r²SCAN+rVV10 predicts that Ca2FeO3 (space group Immm) (remark: not the ground state) has a net moment of 0.00 μB/atom.

r²SCAN gives Ti$_4$Cd$_3$Hg (space group I4/mmm) a net moment of 0.61 μB/atom.

PBEsol+SOC gives Rb$_2$CrF$_5$ (space group P4/mmm) a net moment of 0.00 μB/atom.

LDA gives CaMnSi$_2$O$_6$ (space group R$\bar{3}$) a net moment of 0.50 μB/atom.

r²SCAN+D3(BJ) gives Ti6Al2C (space group Fm-3m) a net moment of 0.25 μB/atom.

LDA (VWN) gives Mn6InGaC2 (space group Fm-3m) a net moment of 1.24 μB/atom.

r²SCAN gives MnInAl$_2$ (space group I4/mmm) a net moment of 0.79 μB/atom.

HSE06 predicts that Zr$_2$VN$_3$ (space group Immm) has a net moment of 0.37 μB/atom.

r²SCAN gives MnRh$_2$Al$_3$ (space group P4/mmm) ((001) in-plane biaxial strain of -1.5%) a net moment of 0.43 μB/atom.

HSE06 predicts that FeRhCoSi (space group F$\bar{4}$3m) (-1% strain applied along the [001] axis) has a net moment of 1.50 μB/atom.

HSE06 gives InFeF$_6$ (space group P$\bar{1}$) (-0.5% strain applied along the [11$\bar{2}$0] axis) a net moment of 0.00 μB/atom.

vdW-DF-cx gives Mn$_2$Fe$_2$PdPt (space group P2/m) (remark: not the ground state) a net moment of 2.21 μB/atom.